DFT results

- CaFMgP [P4/nmm]: DD-PBE0 calculated min. direct gap 2.553 eV